DFT results

Ge7C (Pmm2), Al substituting for Ge (site 1 of 5), 1 in 56 by DFT-r2SCAN -> lattice constant a 3.795 Å, lattice constant b 7.686 Å, lattice constant c 5.416 Å, mean distance from the doped site to its 4 nearest neighbours 2.461 Å, change in volume per atom 0.018 %
GaTi₆Zn (Pm-3, no. 200) by DFT-r2SCAN -> lattice constant a 5.043 Å
L12 Co₃V, titanium at the vanadium position, 1 in 8 by DFT-r2SCAN -> lattice constant a 3.484 Å, change in volume per atom 0.672 %
Mn₄RuTa (F-43m, no. 216), nickel at the ruthenium position, 1 in 4 by DFT-r2SCAN -> lattice constant a 6.618 Å, mean distance from the doped site to its 16 nearest neighbours 2.753 Å, change in volume per atom -0.674 %